Computed values

We ran DFT-r2SCAN on BaPdAuZn (R3m) and found that its 3d orbital population per Zn atom (occupied states) is 10 and its barycentre of the filled part of the Zn 3d band referenced to the Fermi energy is -7.38 eV. We ran r2SCAN+rVV10 on BaAgScTe2Se (Cmcm) and found that its 4d orbital population per Ag atom (occupied states) is 9.8, its band center ε_4d − E$_{VBM}$ of occupied Ag states is -4.38 eV, its 5p orbital population per Ba atom (occupied states) is 6.0, its band center ε_5p − E$_{VBM}$ of occupied Ba states is -13.44 eV, its 3d orbital population per Sc atom (occupied states) is 1.6 and its band center ε_3d − E$_{VBM}$ of occupied Sc states is -2.44 eV. We ran r2SCAN+rVV10 on Ac$_4$RhPtBr$_2$ (P2/m) and found that its 6d orbital population per Ac atom (occupied states) is 2.0, its barycentre of the filled part of the Ac 6d band referenced to the Fermi energy is -2.64 eV, its 5f orbital population per Ac atom (occupied states) is 0.3, its barycentre of the filled part of the Ac 5f band referenced to the Fermi energy is -3.07 eV, its 4d orbital population per Rh atom (occupied states) is 8.3 and its barycentre of the filled part of the Rh 4d band referenced to the Fermi energy is -2.80 eV. We ran r2SCAN+U on Sr2CeCrO6 (P21/c) and found that its 2p orbital population per O atom (occupied states) is 4.9 and its band center ε_2p − E$_{VBM}$ of occupied O states is -2.39 eV. We ran DFT-r2SCAN on Rb2PbIn2O6 (C2/m) and found that its 4p orbital population per Rb atom (occupied states) is 5.9, its band center ε_4p − E$_{VBM}$ of occupied Rb states is -9.39 eV, its 6s orbital population per Pb atom (occupied states) is 1.0, its band center ε_6s − E$_{VBM}$ of occupied Pb states is -6.25 eV, its 6p orbital population per Pb atom (occupied states) is 0.9 and its band center ε_6p − E$_{VBM}$ of occupied Pb states is -2.62 eV. We ran DFT-r2SCAN on SrNi$_2$Ir (Pmmn) and found that its 3d orbital population per Ni atom (occupied states) is 8.9, its barycentre of the filled part of the Ni 3d band referenced to the Fermi energy is -1.89 eV, its 5d orbital population per Ir atom (occupied states) is 8.2 and its barycentre of the filled part of the Ir 5d band referenced to the Fermi energy is -2.92 eV. When C$_5$H$_6$AgNO$_3$ (P2$_1$/c) is calculated with r2SCAN+rVV10, the 4d orbital population per Ag atom (occupied states) is 9.8, the band center ε_4d − E$_{VBM}$ of occupied Ag states is -1.93 eV, the 2p orbital population per C atom (occupied states) is 2.5, the band center ε_2p − E$_{VBM}$ of occupied C states is -5.67 eV, the 2p orbital population per O atom (occupied states) is 4.7 and the band center ε_2p − E$_{VBM}$ of occupied O states is -4.00 eV. When IBr (Cmcm) is calculated with r2SCAN+rVV10, the 5p orbital population per I atom (occupied states) is 4.8, the band center ε_5p − E$_{VBM}$ of occupied I states is -1.63 eV, the 4p orbital population per Br atom (occupied states) is 5.1 and the band center ε_4p − E$_{VBM}$ of occupied Br states is -2.61 eV. When La$_2$O$_2$ICl (P4mm) is calculated with DFT-r2SCAN, the 5d orbital population per La atom (occupied states) is 1.2, the band center ε_5d − E$_{VBM}$ of occupied La states is -2.40 eV, the 4f orbital population per La atom (occupied states) is 0.2, the band center ε_4f − E$_{VBM}$ of occupied La states is -1.54 eV, the 2p orbital population per O atom (occupied states) is 4.7 and the band center ε_2p − E$_{VBM}$ of occupied O states is -1.90 eV. When K$_4$Ru$_2$OCl$_{10}$ (I4/mmm) is calculated with r2SCAN+rVV10, the 3p orbital population per K atom (occupied states) is 6.0, the band center ε_3p − E$_{VBM}$ of occupied K states is -12.18 eV, the 4d orbital population per Ru atom (occupied states) is 6.3, the band center ε_4d − E$_{VBM}$ of occupied Ru states is -2.77 eV, the 2p orbital population per O atom (occupied states) is 4.5 and the band center ε_2p − E$_{VBM}$ of occupied O states is -6.20 eV. When YMg3Zn4 (P4/mmm) is calculated with DFT-r2SCAN, the 4d orbital population per Y atom (occupied states) is 3.3, the barycentre of the filled part of the Y 4d band referenced to the Fermi energy is -1.79 eV, the 3d orbital population per Zn atom (occupied states) is 10 and the barycentre of the filled part of the Zn 3d band referenced to the Fermi energy is -7.44 eV. We ran DFT-r2SCAN on HfZrTiNi3PdAs4 (Pm) and found that its 3d orbital population per Ni atom (occupied states) is 8.9, its barycentre of the filled part of the Ni 3d band referenced to the Fermi energy is -2.29 eV, its 4d orbital population per Pd atom (occupied states) is 9.1, its barycentre of the filled part of the Pd 4d band referenced to the Fermi energy is -4.14 eV, its 4s orbital population per As atom (occupied states) is 1.6 and its barycentre of the filled part of the As 4s band referenced to the Fermi energy is -12.22 eV. When Na$_2$AgAlP$_2$ (Ibam) is calculated with DFT-r2SCAN, the 4d orbital population per Ag atom (occupied states) is 9.8, the band center ε_4d − E$_{VBM}$ of occupied Ag states is -4.57 eV, the 3p orbital population per Al atom (occupied states) is 1.9, the 3p orbital population per P atom (occupied states) is 4.3 and the band center ε_3p − E$_{VBM}$ of occupied P states is -2.51 eV. We ran DFT-r2SCAN on Ti$_2$Cr$_2$AlC$_3$ (P6$_3$/mmc) and found that its 3d orbital population per Ti atom (occupied states) is 2.8, its 3d orbital population per Cr atom (occupied states) is 5.0, its barycentre of the filled part of the Cr 3d band referenced to the Fermi energy is -2.39 eV, its 3p orbital population per Al atom (occupied states) is 2.2, its barycentre of the filled part of the Al 3p band referenced to the Fermi energy is -3.26 eV and its 2p orbital population per C atom (occupied states) is 3.3. We ran DFT-r2SCAN on Nb$_2$Mn$_3$Fe (C2) and found that its 4d orbital population per Nb atom (occupied states) is 4.4, its barycentre of the filled part of the Nb 4d band referenced to the Fermi energy is -2.09 eV, its 3d orbital population per Mn atom (occupied states) is 5.7, its barycentre of the filled part of the Mn 3d band referenced to the Fermi energy is -2.69 eV, its 3d orbital population per Fe atom (occupied states) is 6.7 and its barycentre of the filled part of the Fe 3d band referenced to the Fermi energy is -2.57 eV. When Pb3V2O8 (R-3m) is calculated with DFT-r2SCAN, the 6s orbital population per Pb atom (occupied states) is 1.9, the band center ε_6s − E$_{VBM}$ of occupied Pb states is -5.41 eV, the 6p orbital population per Pb atom (occupied states) is 0.8, the band center ε_6p − E$_{VBM}$ of occupied Pb states is -3.37 eV, the 3d orbital population per V atom (occupied states) is 3.0 and the band center ε_3d − E$_{VBM}$ of occupied V states is -3.14 eV. When C8H4CuN4NiS4 (P42/mmc) is calculated with r2SCAN+rVV10, the 3d orbital population per Cu atom (occupied states) is 9.3, the barycentre of the filled part of the Cu 3d band referenced to the Fermi energy is -3.84 eV, the 3d orbital population per Ni atom (occupied states) is 8.7, the barycentre of the filled part of the Ni 3d band referenced to the Fermi energy is -1.68 eV, the 2p orbital population per C atom (occupied states) is 2.2 and the barycentre of the filled part of the C 2p band referenced to the Fermi energy is -6.31 eV. We ran DFT-r2SCAN on RaF4 (R-3m) and found that its 2p orbital population per F atom (occupied states) is 5.4 and its band center ε_2p − E$_{VBM}$ of occupied F states is -1.78 eV. When LaCe$_2$PbSn$_6$ (Cmmm) is calculated with DFT-r2SCAN, the 5s orbital population per Sn atom (occupied states) is 1.5, the barycentre of the filled part of the Sn 5s band referenced to the Fermi energy is -7.00 eV, the 5p orbital population per Sn atom (occupied states) is 2.5 and the barycentre of the filled part of the Sn 5p band referenced to the Fermi energy is -2.29 eV. When Au$_7$Al (Fm$\bar{3}$m) is calculated with DFT-r2SCAN, the 5d orbital population per Au atom (occupied states) is 9.7, the barycentre of the filled part of the Au 5d band referenced to the Fermi energy is -4.59 eV, the 3p orbital population per Al atom (occupied states) is 2.5 and the barycentre of the filled part of the Al 3p band referenced to the Fermi energy is -4.32 eV. When CoNiGa$_3$ (P2/m) is calculated with DFT-r2SCAN, the 4p orbital population per Ga atom (occupied states) is 2.2 and the barycentre of the filled part of the Ga 4p band referenced to the Fermi energy is -4.48 eV. When FeNi12As3 (P4/mmm) is calculated with DFT-r2SCAN, the 3d orbital population per Fe atom (occupied states) is 6.5, the barycentre of the filled part of the Fe 3d band referenced to the Fermi energy is -3.94 eV, the 3d orbital population per Ni atom (occupied states) is 8.8, the barycentre of the filled part of the Ni 3d band referenced to the Fermi energy is -2.26 eV, the 4s orbital population per As atom (occupied states) is 1.7 and the barycentre of the filled part of the As 4s band referenced to the Fermi energy is -12.70 eV. When CuRhAsO$_6$ (Cc) is calculated with r2SCAN+U, the 4p orbital population per As atom (occupied states) is 1.1, the band center ε_4p − E$_{VBM}$ of occupied As states is -6.34 eV, the 2p orbital population per O atom (occupied states) is 4.9 and the band center ε_2p − E$_{VBM}$ of occupied O states is -3.73 eV. We ran DFT-r2SCAN on AgAu7Al2 (I4/mmm) and found that its 4d orbital population per Ag atom (occupied states) is 9.9, its barycentre of the filled part of the Ag 4d band referenced to the Fermi energy is -4.41 eV, its 5d orbital population per Au atom (occupied states) is 9.7, its barycentre of the filled part of the Au 5d band referenced to the Fermi energy is -4.77 eV, its 3p orbital population per Al atom (occupied states) is 2.5 and its barycentre of the filled part of the Al 3p band referenced to the Fermi energy is -4.26 eV. When C$_{22}$H$_{12}$N$_2$ (P2$_1$/c) is calculated with r2SCAN+rVV10, the 2p orbital population per C atom (occupied states) is 2.7, the band center ε_2p − E$_{VBM}$ of occupied C states is -5.20 eV, the 1s orbital population per H atom (occupied states) is 0.7, the band center ε_1s − E$_{VBM}$ of occupied H states is -6.23 eV, the 2p orbital population per N atom (occupied states) is 3.4 and the band center ε_2p − E$_{VBM}$ of occupied N states is -3.72 eV. When Zr$_3$Ni$_2$PdAl$_3$ (P$\bar{6}$2m) is calculated with DFT-r2SCAN, the 4d orbital population per Zr atom (occupied states) is 3.1, the barycentre of the filled part of the Zr 4d band referenced to the Fermi energy is -2.31 eV, the 3d orbital population per Ni atom (occupied states) is 8.8, the barycentre of the filled part of the Ni 3d band referenced to the Fermi energy is -2.36 eV, the 4d orbital population per Pd atom (occupied states) is 9.3 and the barycentre of the filled part of the Pd 4d band referenced to the Fermi energy is -4.43 eV. When LaPt2Al3 (P6/mmm) is calculated with DFT-r2SCAN, the 5d orbital population per La atom (occupied states) is 2.2, the barycentre of the filled part of the La 5d band referenced to the Fermi energy is -2.49 eV, the 4f orbital population per La atom (occupied states) is 0.2, the barycentre of the filled part of the La 4f band referenced to the Fermi energy is -2.11 eV, the 5d orbital population per Pt atom (occupied states) is 9.0 and the barycentre of the filled part of the Pt 5d band referenced to the Fermi energy is -3.71 eV. We ran DFT-r2SCAN on Ti$_2$NiN (Cmcm) and found that its 3d orbital population per Ti atom (occupied states) is 2.7, its barycentre of the filled part of the Ti 3d band referenced to the Fermi energy is -2.52 eV, its 3d orbital population per Ni atom (occupied states) is 8.8, its barycentre of the filled part of the Ni 3d band referenced to the Fermi energy is -2.01 eV, its 2p orbital population per N atom (occupied states) is 4.1 and its barycentre of the filled part of the N 2p band referenced to the Fermi energy is -5.39 eV. When MnCoRuSb (F$\bar{4}$3m) is calculated with DFT-r2SCAN, the 5s orbital population per Sb atom (occupied states) is 1.5, the barycentre of the filled part of the Sb 5s band referenced to the Fermi energy is -11.19 eV, the 5p orbital population per Sb atom (occupied states) is 3.5 and the barycentre of the filled part of the Sb 5p band referenced to the Fermi energy is -5.15 eV. When MgP$_2$O$_6$ (C2/c) is calculated with DFT-r2SCAN, the 3p orbital population per P atom (occupied states) is 1.1, the band center ε_3p − E$_{VBM}$ of occupied P states is -5.68 eV, the 2p orbital population per O atom (occupied states) is 5.1 and the band center ε_2p − E$_{VBM}$ of occupied O states is -2.81 eV. We ran DFT-r2SCAN on VRuRh (P6$_3$/mmc) and found that its 3d orbital population per V atom (occupied states) is 3.8, its barycentre of the filled part of the V 3d band referenced to the Fermi energy is -2.46 eV, its 4d orbital population per Ru atom (occupied states) is 7.3, its barycentre of the filled part of the Ru 4d band referenced to the Fermi energy is -2.87 eV, its 4d orbital population per Rh atom (occupied states) is 8.2 and its barycentre of the filled part of the Rh 4d band referenced to the Fermi energy is -3.63 eV. We ran DFT-r2SCAN on MgSc$_2$Hf$_3$N$_6$ (C2/m) and found that its 3d orbital population per Sc atom (occupied states) is 1.5, its barycentre of the filled part of the Sc 3d band referenced to the Fermi energy is -4.13 eV, its 5d orbital population per Hf atom (occupied states) is 2.2, its barycentre of the filled part of the Hf 5d band referenced to the Fermi energy is -4.97 eV, its 2p orbital population per N atom (occupied states) is 4.3 and its barycentre of the filled part of the N 2p band referenced to the Fermi energy is -4.85 eV.